Calculated properties

triclinic NaV4O10 [P-1] / r2SCAN+U / net magnetization: 0.060 T
tetragonal LaCu2PuO2Se2 [P4mm] / r²SCAN / net magnetization: 0.41 T